Calculated properties

r2SCAN predicts that La2MgTiO6 (R-3, #148) has a crystal density of 6.10 g/cc, an energy relative to the most stable decomposition products of 6 meV per atom and a cohesive energy (E_coh) of 6.69 eV/atom. r2SCAN gives ZrBr (R-3m, #166) (spin-paired calculation) a crystal density of 5.44 g/cc, a cohesive energy (E_coh) of 4.68 eV/atom and a DOS at EF of 0.15 per eV per atom. PBEsol predicts that TaNi6Ga (P4/mmm) has a crystal density of 10.96 g/cc, an energy relative to the most stable decomposition products of -18 meV per atom and a DOS at EF of 0.15 per eV per atom. r2SCAN gives Mg2Ge3O8 (C2/m, #12) a crystal density of 4.88 g/cc, an energy relative to the most stable decomposition products of 37 meV per atom and a cohesive energy (E_coh) of 5.10 eV/atom.